Calculated properties

| compound | space group | theory | result |
|---|---|---|---|
| Tl5PuSe4 | C2/m | r2SCAN+rVV10 | average Bader volume of Tl 31.3 Å3; average Bader volume of Pu 21.8 Å3; average Bader volume of Se 32.3 Å3 |
| Pd4Cu5Au | P4/mmm | r²SCAN | average Bader volume of Pd 15.6 Å3; average Bader volume of Cu 10.8 Å3; average Bader volume of Au 17.7 Å3 |
| Ca2Mg5Pt3 | Cmc21 | r²SCAN | average Bader volume of Ca 14.3 Å3; average Bader volume of Mg 8.8 Å3; average Bader volume of Pt 45.7 Å3 |
| RbNiPaSe3 | Cmcm | r2SCAN+rVV10 | average Bader volume of Rb 26.8 Å3; average Bader volume of Ni 14.4 Å3; average Bader volume of Pa 19.7 Å3; average Bader volume of Se 31.9 Å3 |
| Ba3Pt2Ga2 | Immm | r²SCAN | average Bader volume of Ba 29.2 Å3; average Bader volume of Pt 35.9 Å3; average Bader volume of Ga 23.3 Å3 |
| Sr2CaPd3Bi4 | P-4m2 | r2SCAN+rVV10 | average Bader volume of Sr 21.2 Å3; average Bader volume of Ca 14.4 Å3; average Bader volume of Pd 26.3 Å3; average Bader volume of Bi 33.8 Å3 |
| C4H2CoN2O5S | P21 | r2SCAN+rVV10 | average Bader volume of Co 9.1 Å3; average Bader volume of C 6.6 Å3; average Bader volume of O 15.6 Å3; average Bader volume of N 13.0 Å3; average Bader volume of H 1.5 Å3; average Bader volume of S 18.7 Å3 |
| SrPd4Pt | Cmmm | r²SCAN | average Bader volume of Sr 17.6 Å3; average Bader volume of Pd 18.1 Å3; average Bader volume of Pt 21.2 Å3 |
| K3Li3MgI8 | R-3m | r2SCAN+rVV10 | average Bader volume of K 22.3 Å3; average Bader volume of Li 4.4 Å3; average Bader volume of Mg 6.8 Å3; average Bader volume of I 53.6 Å3 |
| CsRuInH6 | P312 | r²SCAN | average Bader volume of Cs 40.4 Å3; average Bader volume of Ru 17.1 Å3; average Bader volume of In 18.9 Å3; average Bader volume of H 8.7 Å3 |
| Y4Bi3Se | Cmmm | r2SCAN+rVV10 | average Bader volume of Y 17.2 Å3; average Bader volume of Bi 43.4 Å3; average Bader volume of Se 35.6 Å3 |
| Fr2ReI6 | Fm-3m | r2SCAN+rVV10 | average Bader volume of Fr 42.4 Å3; average Bader volume of Re 17.3 Å3; average Bader volume of I 46.0 Å3 |